DFT-PBEsol predicts that a cation-initiated AlIn₃PAs₃-on-AlIn₃As₄ heterostructure containing Ge–Ge atom pairs, with the substrate under +0.25% strain has a magnitude of the barrier strain of 1.13 %.
DFT-PBEsol predicts that the cation-first junction between GaAs and underlying Ga₃InAs₄ held at −1% strain has a magnitude of the barrier strain of 0.867 %.